compound; space group; system; functional; result; experimental value
K2ScSbSe4; R-3m, rhombohedral; neutral Sc monovacancy (VSc); r²SCAN+rVV10; change in total supercell magnetisation on introducing a vacancy 0.00 μB; -
La2OSe2; P21/c; -; r²SCAN; formation enthalpy -2.8 eV atom⁻¹; -
NaY7Ag2Si6As4; Cm; neutral Y vacancy, Y-rich; r²SCAN; energy of formation 4.5 eV; -
TaW3Ir4Pt4; Amm2, orthorhombic; -; r²SCAN; formation enthalpy -0.4 eV atom⁻¹; -
VZn3Ga3; R-3m, rhombohedral; -; r²SCAN; formation enthalpy -0.1 eV atom⁻¹; -
niobium pentoxide; Pbam, orthorhombic; -; r²SCAN; high-frequency dielectric constant ε∞ (r2SCAN) 6.34; -
TlHf2S4; P2/c, monoclinic; (100) slab; r²SCAN; work function Φ 2.9 eV; -
La4IrIn6Ga6; Im-3m; -; r²SCAN; formation enthalpy -0.6 eV atom⁻¹; -
PoO2; Pbca; -; r²SCAN; "modulus of rigidity (G) 43 GPa; Young's modulus (Y) 108 GPa"; -
ZnNi3O4; I4/mmm, tetragonal; -; HSE; mean atomic volume 9 A^3/atom; -
Y2Th4SnSe12; P-31m, trigonal; -; r²SCAN+rVV10; bulk elastic modulus 30 GPa; -
Ta2Ni21B6; Fm-3m, cubic; -; r²SCAN; bulk elastic modulus 262 GPa; -
MgZn(NH2)2F2; P2_1, monoclinic; -; HSE; formation enthalpy -1.3 eV atom⁻¹; -
Ni5Te3; Pmmn, orthorhombic; (001) slab, without spin polarization; r²SCAN; surface formation energy 0.4 J/m²; -
BaCu2ThS4; C2/m, monoclinic; -; HSE; "theoretical smallest valence-to-conduction band separation at the same k-point 2.04 eV; bandgap calculated with spin–orbit coupling (SOC) 1.78 eV"; -
tetragonal perovskite sodium tantalate; -; -; r²SCAN+rVV10; "density 7.12 g cm⁻³; E_compound − E_competing phases 11 meV per atom; cohesive energy per atom 6.51 eV atom⁻¹"; NaTaO3 (Pnma): density = 7.127 g/cm³ (single crystal)
Tl2CdO2; R-3m; -; r²SCAN; bulk elastic modulus 33 GPa; -
AgAuTe4; P2/c; (11-2) surface; r²SCAN+rVV10; surface formation energy 0.4 J/m²; -
Rh5Ge3; R-3m, rhombohedral; (10-14) slab; r²SCAN; work function Φ 4.8 eV; -
Cs6W2O9; I4/m; -; r²SCAN; formation enthalpy -2.2 eV atom⁻¹; -
Th5AgIn2; I4/mcm, tetragonal; (101) slab; r²SCAN; work function Φ 3.4 eV; -
CsCu2NbS4; P2221; -; r²SCAN+rVV10; bulk elastic modulus 26 GPa; -
W2O3; R-3c; (01-12) surface; r²SCAN+U; surface formation energy 1.5 J/m²; -
Ba3AlO3NH2; Pnma, orthorhombic; -; r²SCAN+rVV10; theoretical Eg 3.7 eV; -
stannite Ag2CdGeSe4; -; -; GGA-PBEsol; "density 5.79 g cm⁻³; E_compound − E_competing phases 8 meV per atom; DOS at EF 0.01 per eV per atom"; -
Pd2Cu12AgAu9; P4mm; (001) surface, slab: large; the study of adsorption in BEEF-vdW (on RPBE's structures); "BEEF-vdW ensemble spread of the O* binding energy 0.18 eV; Bayesian error estimate for the OOH adsorption energy (BEEF-vdW) 0.31 eV; Bayesian error estimate (BEEF-vdW) for the difference in oxygen and OOH adsorption energies 0.15 eV"; -
Fe13Al4Si9; P4/m, tetragonal; -; r²SCAN; mean atomic volume 11 A^3/atom; -
NiZnAs; Pnma, orthorhombic; (211) slab, without spin polarization; r²SCAN; work function Φ 4.7 eV; -
RbSrCaNF2; P3m1; -; r²SCAN; "density 3.97 g cm⁻³; E_compound − E_competing phases 55 meV per atom; cohesive energy per atom 4.23 eV atom⁻¹"; -
Pd3AuS4; Cmmm, orthorhombic; -; r²SCAN; mean atomic volume 20 A^3/atom; -
SmPd2Pb; Pmma, orthorhombic; (001) slab; r²SCAN; work function Φ 3.9 eV; -
Li2Pb2TeSe2; R-3m; -; HSE06 with spin-orbit coupling; "difference between the direct and fundamental band gaps (HSE06+SOC) 0.00 eV; HSE06 band gap reduction due to spin-orbit coupling 0.69 eV"; -